DFT results

| Crystal | Symmetry | Case | Functional | Remark | Result | experiment |
|---|---|---|---|---|---|---|
| MgZnO2 | R3m | - | DFT (LDA) | doubtful | direction-averaged hole mass mh (harmonic mean) 0.743 mₑ | - |
| alpha-GeTe | R3m | +2% biaxial strain in the (0001) plane | DFT-r2SCAN | - | direction-averaged hole mass mh (harmonic mean) 0.216 mₑ; E_strain 6.118 meV/atom; half-trace of the in-plane stress tensor (compression negative) 1.794 GPa | GeTe (R3m): hole mass = 0.3 m_e (2e+20 carriers per cm³, density-of-states) |
| KMgP | P4/nmm | - | revTPSS | doubtful | direction-averaged hole mass mh (harmonic mean) 0.772 mₑ | - |
| cubic ZnS | - | -0.8% biaxial strain in the (001) plane | rev-vdW-DF2 | - | direction-averaged hole mass mh (harmonic mean) 0.356 mₑ; E_strain 0.734 meV/atom; half-trace of the in-plane stress tensor (compression negative) -0.706 GPa | unstrained ZnS (zincblende, F-43m): hole mass = 0.59 m_e (300 K) |
| GaB3P4 | P-43m | - | DFT (LDA) | - | direction-averaged hole mass mh (harmonic mean) 0.242 mₑ | - |
| calcite-type ScBO3 | - | - | DFT-r2SCAN | - | direction-averaged hole mass mh (harmonic mean) 1.744 mₑ | - |
| TiNiSi | F-43m | +2.4% uniaxial strain along [001] | TASK | doubtful | direction-averaged hole mass mh (harmonic mean) 0.853 mₑ | - |
| zinc-blende CdTe | F-43m | at 1.5 GPa | DFT-r2SCAN | - | direction-averaged hole mass mh (harmonic mean) 0.211 mₑ | CdTe (zincblende, F-43m) at ambient pressure: hole mass = 0.66 m_e (77 K) |
| TiSiC2 | R3m | - | PW91 | - | direction-averaged hole mass mh (harmonic mean) 1.373 mₑ | - |
| ordered ZnS0.5Te0.5 | R3m | -0.5% uniaxial strain along [0001] | PBE+U | - | direction-averaged hole mass mh (harmonic mean) 0.239 mₑ; E_strain 0.199 meV/atom; σ (uniaxial, tension positive) -0.467 GPa | - |
| CuCl | F-43m | on the lattice of CuBr | DFT-PBE | doubtful: the gap is so narrow that the bands may be inverted | direction-averaged hole mass mh (harmonic mean) 0.717 mₑ | unstrained CuCl (F-43m): hole mass = 2 m_e (from emission band temperature shift, exciton-electron collision emission) |
| ZnSiO3 | R-3c | - | DFT-r2SCAN | - | direction-averaged hole mass mh (harmonic mean) 1.702 mₑ | - |